Calculated properties

| crystal | space group | theory | result |
|---|---|---|---|
| Co-Rh-Al compound CoRhAl3 | P3m1, trigonal | PBEsol | frequency of the lowest Γ-point optical mode (negative values denote imaginary frequencies) 183.9 cm^-1; phonon resistivity ρ_ph perpendicular to c at T = 300 K 18.00 μΩ·cm; phonon contribution to the c-axis resistivity at 300 K 22.64 μΩ·cm; EPC constant λ 0.493; electron MFP at 300 K 5.483 nm |
| ZrSiC2 | P3m1, trigonal | MACE-MPA-0 (machine-learned potential) | volume 13.4 Å³/atom |